| Formula | Case | Method | Remark | Result |
|---|---|---|---|---|
| NH₃ on the fully Si–H terminated Si(111) surface | coverage 0.87 per nm², intact | rev-vdW-DF2//r²SCAN+rVV10 | not checked against measurements | adsorption energy E_ads (negative = exothermic) -0.12 eV |
| benzotriazole adsorbed on bare anatase TiO2(101) | coverage 0.86 per nm², intact | RPBE-D3//r²SCAN+rVV10 | - | adsorption energy E_ads (negative = exothermic) -1.18 eV |
| monomeric trimethylaluminum on bare Ni(111) | coverage 1.20 per nm², intact | r²SCAN+rVV10 | this method missed its lab check; counts from the monomer, though the vapour can be largely dimers; at best metastable, as a reacted form is lower in r2SCAN+rVV10 | adsorption energy E_ads (negative = exothermic) -1.70 eV |
| H2 adsorbed on Al-terminated RuAl(100) | - | r²SCAN+rVV10//rev-vdW-DF2 | the same calculation in rev-vdW-DF2 missed its lab check | E_ads (negative if bound) -0.04 eV |